First-principles data

Formula  Symmetry  System  Method  Remark  Result  measured
C2H4Sb4  P2_1/c, No. 14  biaxially strained by -2% in the (010) plane  HSE06+D3(BJ)  -  computed band gap 0.00 eV  -
C5H10N10O2  P-1, No. 2  pressure: 2 GPa  r2SCAN+D3(BJ)  doubtful  CBM effective mass 4.73 m₀  -
NbTe2  P63/mmc  +1% biaxial strain in the (0001) plane  HSE06+D3(BJ)  -  near-Fermi-level density of states (DOS, window half-width ≈ 0.4 eV) 0.556 states/eV per atom  -
wurtzite-stannite Cu2CdGeS4  Pmn2_1, No. 31  [001] axis strained uniaxially by +0.8%  PBEsol  -  computed band gap 0.44 eV  unstrained Cu2CdGeS4 (orthorhombic, Pmn21): band gap 2.05 eV
Ba2ZnSeO6  Fm-3m, No. 225  [001] axis strained uniaxially by -1.2%  HSEsol  -  computed band gap 1.11 eV  -
Be3ZnTe3S  R3m, No. 160  -  PBEsol  -  cell volume per atom 21.3 Å3/atom  -
Ba2PbS3  P-3m1, No. 164  -  r2SCAN  -  computed smallest direct gap 2.419 eV  -
Sr3MgFe2O9  P-3m1, No. 164  biaxially strained by -4.5% in the (0001) plane  vdW-DF-C09  -  largest single-site spin moment (m_max) 2.107 μ_B  -